Crystal, Space group, System, experiment, Theory, Calculated largest gap near E_F [eV], Calculated highest occupied to lowest unoccupied eigenvalue gap [eV]
GeAs2Te4, R-3m, "P substituting for Ge, 1 in 4", -, HSE06, 0.277, 0.000
tetragonal ordered Si₀.₅Ge₀.₅, No. 115, "Sn atom occupying a Ge lattice site (Sn_Ge) (next to 2 Ge and 2 Si), 1-in-32 replacement", "Si0.5Ge0.5 (alloy, amorphous): optical gap 1.45 eV (film, hydrogenated a-Si,Ge:H, about 50 at.% Ge, glow discharge, Tauc plot)", GW (G₀W₀@r²SCAN), 0.698, 0.698